First-principles data

m-HfO2, vacancy-hydrogen pair (V_Hf–H_i), total magnetic moment 1 μB for q = 0 and 0 μB for q = -1 | r2SCAN (remark: from an extrapolated curve; such barriers missed their lab check, and real ones can be far lower) | ΔEb for e⁻ capture (Marcus), initial charge state 0 0.98 eV